CH3CCH3 adsorbed on the Al/Cu-terminated (001) surface of η2-CuAl, indexed with b < c < a / rev-vdW-DF2 / shortest C–Al bond length between adsorbate and surface: 2.08 Å / carbon–hydrogen bond length in the adsorbate: 1.11 Å / C–C bond distance in the adsorbate: 1.53 Å
Al(CH3CH(CH2)CH3)(acac) adsorbed on Al-terminated Ni2Al3(10-11), acac: acetylacetonate / rev-vdW-DF2 / shortest C–Al bond length between adsorbate and surface: 2.07 Å / shortest O–Al bond length between adsorbate and surface: 1.84 Å / largest Al-C bond length inside the adsorbate: 2.48 Å / maximum C–C bond distance in the adsorbate: 1.54 Å / aluminum–oxygen bond length in the adsorbate: 1.85 Å / largest C-O bond length inside the adsorbate: 1.59 Å
HCHO on aluminum-terminated D0₂₃-structured ZrAl3(110) / rev-vdW-DF2 / shortest C–Al bond length between adsorbate and surface: 2.03 Å / shortest O–Al bond length between adsorbate and surface: 1.73 Å / carbon–hydrogen bond length in the adsorbate: 1.11 Å / carbon–oxygen bond length in the adsorbate: 1.43 Å